Calculated properties

r²SCAN gives an O vacancy near the monoclinic-ZrO$_2$(001)/amorphous-SiO$_2$ interface (at a depth of 1.9 Å in amorphous SiO$_2$ from interface 2, 2-fold coordinated by Si) (remark: one site in one model; a metastable level in HSE06; the same calculation in HSE06 missed its lab check) a thermodynamic transition level ε(+1/0) referenced to the valence band maximum of monoclinic ZrO$_2$ of 0.56 eV.